Calculated properties

formula  case  method  remark  log10 of the reaction probability per collision from the gas (300 °C, if the layer doesn't block it)
reaction Ir(EtCp)(chd)* → Ir(EtCp)* + chd* on Ir(111) precovered with 7.4 O per nm²  1.61 nm² cell, chd: 1,3-cyclohexadiene  harmonic transition-state theory on RPBE//rev-vdW-DF2  any barrier to entering the layer is left out; DFT didn't follow the whole path; may be too fast, as any rise to the separated fragments isn't counted  -24.9